Computed values

r2SCAN run on CsRb3Gd4Se8 (R-3m) finished: elastic constant C33 = 67.01 GPa, elastic constant C44 = 23.04 GPa, highest zone-centre vibration of the computed cell = 169.9 cm⁻¹, largest spin moment on one atom = 7.024 μB, energy of mixing from RbGdSe2 and CsGdSe2 in the R-3m structure = 4.853 meV/atom, Poisson's ratio (Hill average) = 0.247
HSE06 run on Y5CuTe4 (I4/m), (110) surface, 20.1 Å film (remark: doubtful: the average over energy may be far from the value at the Fermi level itself, and can even change the other way) finished: density of states within about 0.2 eV of the Fermi level = 0.296 states/eV per atom
HSE06+D3 run on SbAsO3 (P21/c, #14), two-dimensional structure, 1-layer finished: ionization energy = 6.65 eV
r2SCAN+SOC run on rock-salt NbC, substitutional scandium impurity at the niobium site, substitution level 1/16 finished: density of states within about 0.4 eV of the Fermi level = 0.350 states/eV per atom
r2SCAN run on ScAu3(100) surface (Pmmn, #59), 9.6 Å slab finished: mean distance to the nearest neighbour = 2.862 Å, distance between the film's outermost nuclei = 7.412 Å, shortest distance between two atoms = 2.823 Å
HSE06 run on hexagonal NbB2, substitutional rhodium impurity at the niobium site, substitution level 1/8 (remark: doubtful: it includes the strain energy of another functional's geometry) finished: substitution energy = 2.64 eV
HSE06 run on ordered NaCl0.8Br0.2(110) surface (C2/m, #12), 15.1 Å slab finished: mean distance to the nearest neighbour = 2.722 Å, distance between the film's outermost nuclei = 14.39 Å, shortest distance between two atoms = 2.548 Å
r2SCAN run on EuZn2Sn2(100) surface (P4/nmm, #129), 4.5 Å slab finished: surface energy = 0.67 J/m2